When an O atom (neighbours Ga at 1.83 Å (which has 4 O), Zn at 2.00 Å (3 O), In at 2.09 Å (4 O); 2.55 Å from the defect) at interstitial H (charge 0; as H on metal; nearest metals In at 1.8 Å, Ga at 3.0 Å, Ga at 3.6 Å, Zn at 3.6 Å and Zn at 4.3 Å) in underdense amorphous InGaZnO4 of density 4.75 g/cm³ is calculated with LAK on r²SCAN geometries (remark: a learned potential made the glass; the structure isn't a minimum in HSE06; this form is never the stable one in HSE06), the site-projected s spin magnetisation (PAW sphere) is 0.005 electrons and the p-projected spin density integrated over the atomic PAW sphere is 0.185 electrons.
We ran rev-vdW-DF2 on the band of the Hf-Cl stretch of Cl bonded to Hf (one mode per cell) at the reacting site before the step O-H* + (O)2HfCl2* → (O)3HfCl* + HCl (earlier: HfCl4 binds at O-H and loses Cl as HCl, then the grafted group loses Cl as HCl to another O-H) on a-SiO2 (4.1 OH/nm²) (in-plane cell area of 1.5 nm²) (remark: one small patch, and a learned potential made the glass) and found that its mean internuclear distance r of the bonds taking part in the stretch is 2.317 Å.